ωB97X-D3(BJ) gives the reactant complex of the gas-phase reaction MoCl5 + Si(OH)(OSiH3)3 → Mo(OH)Cl4 + SiCl(OSiH3)3 (doublet; second reactant: a molecular model of a lone silanol; surface modeled: silica) an entropy with respect to the infinitely separated reactants (298 K, 1 bar) of -203.3 J/(mol K), a net Hirshfeld charge on the first reactant moiety of -0.05 e and a sum of atomic spin populations over the first reactant of 0.98.
RPBE predicts that the bcc Mo Σ9(114)[1$\bar{1}$0] symmetric tilt grain boundary containing interstitial H (0 K tensile test normal to the GB at fixed cross section, one H solute per 0.21 nm² of GB, bicrystal model with 36 sites, 4.5 Å smallest width and 14 Å GB spacing, elongation relative to the clean bicrystal, tension positive) has a normal stress σ at a strain of 13.5% of 24.8 GPa.
scalar-relativistic r2SCAN predicts that an isolated system of one neutral lutetium atom and one neutral thallium atom (lowest electronic state found, interaction energy divided by the bare nuclear Coulomb repulsion) (remark: not checked against measurements; lacks spin-orbit coupling, which matters here) has a Coulomb screening factor for atoms 1.2 Å apart of 0.00191, a Coulomb screening factor for atoms 1.3 Å apart of 0.00137, a Coulomb screening factor for atoms 1.4 Å apart of 0.000989, a Coulomb screening factor for atoms 1.5 Å apart of 0.000716, a Coulomb screening factor for atoms 1.6 Å apart of 0.000515 and a Coulomb screening factor for atoms 1.8 Å apart of 0.000258.
ωB97M-V//ωB97X-D3(BJ) predicts that the gas-phase dissociative ionization e⁻ + Mo(NtBu)Cl2 → Mo(NtBu)Cl⁺ + Cl + 2 e⁻ (remark: not checked against measurements) has a thermochemical threshold at 0 K of 11.56 eV.
r2SCAN-D4//ωB97X-D3(BJ) predicts that the gas-phase dissociative ionization e⁻ + AlH(NEt2) → AlH + NEt2⁺ (rearranged) + 2 e⁻ (remark: not checked against measurements) has a thermochemical threshold at 0 K of 7.83 eV.
DFT (r2SCAN) gives an O atom (bonded to 2 In and 2 Zn; 3.35 Å from the defect) at interstitial H (charge -1; as a hydroxyl; nearest metals Zn at 2.7 Å, In at 2.7 Å, In at 2.8 Å, Zn at 2.8 Å and In at 3.0 Å) in In-Zn-O in the amorphous phase (In:Zn at. ratio 1:1) (remark: not checked against measurements; a learned potential made the glass; it may ionize in a larger cell; metals trap two of the electrons, and in HSE06 such forms are almost never as stable as charge +1; includes a lasting rearrangement of the glass; without the cell's charged background, about 0.2 eV higher per unit of positive charge; with the core hole its sign may differ) an initial-state contribution to the O 1s binding energy shift from the average over O atoms in the defect-free film of 0.40 eV and an initial-state chemical shift of the O 1s XPS binding energy from the same atom's defect-free value of 0.47 eV.
r2SCAN on HSE06 geometries gives the B-B pair (B$_{C}$–B$_{C}$) in 4H-silicon carbide (space group P6$_{3}$mc) (4H polytype, charge +1, spin 1/2, on the quasi-cubic site of C and the quasi-cubic site of C, about C1 symmetry, nucleus: Si with 3 C at 1.88 to 1.89 Å and 1 B at 1.95 Å, 3.46 Å from the atom with the most spin) (remark: probably depends on the cell's size) a spin density integrated over the atom's Voronoi cell of 0.012 electrons.
r2SCAN+rVV10 predicts that a Mn atom occupying a Sn lattice site (Mn$_{Sn}$) in alpha-tin monoxide has a shortest Mn–O bond length, q = 0 of 2.08 angstrom and a manganese displacement from the lattice site in the 0 charge state of 0.35 angstrom.